First-principles data

At the revPBE level, Ta_Zr (site 1 of 2) in ordered Hf0.25Zr0.5Ti0.25N in R3m, no. 160 (12.5% Ta) shows a density of states within about 0.4 eV of the Fermi energy of 0.349 states/eV per atom.
At the LAK level, the (11-20) surface of wurtzite AlSb in P63mc (4.4 Å film) shows a CBM depth below vacuum of 3.6 eV. In experiments on AlSb (cubic, F-43m), the electron affinity is 3.6 eV.
At the DFT (r2SCAN) level, Ge substituting for P (site 3 of 6) in TaNbP2 in Cm (1 in 18) shows a density of states within about 0.4 eV of the Fermi energy of 0.266 states/eV per atom.
At the DFT-LDA level, P_As (q = 0) (next to 3 Al and 1 In) in Al2InAs2P in P3m1, no. 156 (54-atom cell, from the pure elements) (remark: doubtful: it includes the strain energy of another functional's geometry) shows a formation enthalpy of -0.1 eV.
At the DFT (PBEsol) level, a (111) slab of Bi3Sr (about 12 Å thick) (remark: doubtful) shows a density of states within about 0.2 eV of the Fermi energy of 0.673 states/eV per atom.
According to LDA+U, a two-dimensional crystal of NiClI in R3m, no. 160 (1 layer) has a total magnetic moment per atom of 0.7 μB per atom.
According to r2SCAN+D4, In_i (q = 0) in ordered In0.4Al0.6Sb in Cm, no. 8 (30-atom cell, from the pure elements) (remark: doubtful: it includes the strain energy of another functional's geometry) has a formation enthalpy of 2.2 eV.
At the SevenNet-l3i5 (machine-learned potential) level, Al_Si in HgCu2SiSe4 in I-4, no. 82 (1 in 4) shows a substitutional energy of -1.1 eV.
At the r2SCAN+D3(BJ) level, a two-dimensional crystal of BiSbSeTe2 in C2/m, no. 12 (1 layer) shows a cleaving energy of 0.3 J m-2.
At the DFT-LDA level, Sn_Sb (site 2 of 3) in GeBiSb3Se7 in P3m1, no. 156 (1 in 12) (remark: doubtful: it includes the strain energy of another functional's geometry) shows a substitutional energy of -0.1 eV.
At the WC level, Mg_Zn (q = 0) in ordered Mg0.5Zn0.5O in P4/mmm, no. 123 (under -0.75% of biaxial strain in the (001) plane, 32-atom cell, from the pure elements) shows a formation enthalpy of -2.7 eV.
At the DFT (PBE) level, ordered PbZr0.5Ti0.5O3 in P4mm, no. 99 shows a calculated band gap of 2.4 eV.
According to DFT (PBE), Ga2CO in P3m1 has a density of states within about 0.4 eV of the Fermi energy of 0.102 states/eV per atom.
At the HSE06@PBE level, the (11-20) surface of PbCdSSe in R3m (6.2 Å film) shows a CBM depth below vacuum of 3.0 eV.
According to DFT (PBE), Va_Ge (q = 0) (site 5 of 9) in ordered Ge0.9Sn0.1 in R3m, no. 160 (30-atom cell) has a density of states within about 0.4 eV of the Fermi energy of 0.229 states/eV per atom.
According to rSCAN, ordered ZnSe0.5S0.5 in P-4m2, no. 115 has a calculated band gap of 2.2 eV.
At the DFT (PBEsol) level, the (100) surface of CoNiCu2 in I-4m2 (3.5 Å film) shows a density of states within about 0.2 eV of the Fermi energy of 1.091 states/eV per atom, a DOS spin polarization near EF of -62.09 % and a largest atomic spin magnetic moment of 1.673 Bohr magnetons.
At the DFT (PBEsol) level, rocksalt scandium monosulfide(001) surface in Fm-3m, no. 225 (10.3 Å film) shows a density of states within about 0.2 eV of the Fermi energy of 0.632 states/eV per atom.
At the SevenNet-0 (machine-learned potential) level, ZnCdTi2O6 in R3 shows a formation enthalpy of -2.4 eV per atom.
At the DFT (PBE) level, Al2CoRu(110) surface in P4/mmm, no. 123 (8.2 Å film) shows a vacuum work function of 4.8 eV.
According to DFT (PBEsol), Cu3NiRu(110) surface in I4mm, no. 107 (5.3 Å film) has an avg. NN distance rNN of 2.460 Å, a film thickness (nucleus to nucleus) of 3.528 Å and a minimum nearest-neighbour distance of 2.411 Å.
At the vdW-DF-cx level, Va_Sr (q = 0) in Pd3SrO4 in Pm-3n, no. 223 (32-atom cell, from the pure elements) (remark: doubtful: it includes the strain energy of another functional's geometry) shows a formation enthalpy of 7.9 eV.
At the DFT (PBE) level, the (100) surface of NiCu2 in Immm (3.7 Å film) shows a vacuum work function of 4.5 eV.
At the DFT (PBEsol) level, AgLiNa3Cl3Br2(100) surface in Imm2, no. 44 (7.9 Å film) shows an ionization energy of 5.5 eV.
At the PET-MAD-S 1.6 (machine-learned potential) level, zincblende indium bismuthide shows a formation enthalpy of -0.1 eV per atom.
At the SevenNet-0 (machine-learned potential) level, CrB-type strontium monosilicide(001) surface (8.1 Å film) shows a surface formation energy of 0.5 J m-2.
At the DFT (PBE) level, Al4CuIr(100) surface in I422, no. 97 (12.1 Å film) shows a density of states within about 0.2 eV of the Fermi energy of 0.393 states/eV per atom.
At the MACE-MPA-0 (machine-learned potential) level, Al4SnGeSi2O14 in Cm shows a formation enthalpy of -2.7 eV per atom.
At the PET-MAD-S 1.6 (machine-learned potential) level, a sheet of Pt3Se4S2 (remark: doubtful: the cell and its end members may not have kept one structure) shows an E_mix (reference: PtSe2 and PtS2 sheets of the same type) of 5.370 meV atom⁻¹.
At the PET-MAD-S 1.6 (machine-learned potential) level, PbBe2LiGe in P4/nmm, no. 129 shows an incompressibility of 57 GPa.
At the DFT (PBEsol) level, alpha-quartz silica(0001) surface in P3221, no. 154 (9.1 Å film) shows an ionization energy of 8.4 eV. In the lab, SiO2 (amorphous) shows an ionisation energy of 9.4 eV.
According to SevenNet-0 (machine-learned potential), Zn3S2Se in R3 has a formation enthalpy of -0.8 eV per atom.